Calculated properties

Compound; Symmetry; System; Functional; Remark; E_f [eV per atom]
copper silver bismuth oxide CuAgBiO4; P-1; -; PBEsol; -; -0.70
Ga2Te5; I4/m; -; rSCAN; doubtful: it includes the strain energy of another functional's geometry; -0.30
Hf6Ta2Si2GeC; C2; -; PBEsol; -; -0.52
Hf3Zr2S8Te2; Cm; sheet, layer number N = 1; PET-MAD-S 1.6 (machine-learned potential); doubtful: it includes the strain energy of another functional's geometry; -1.65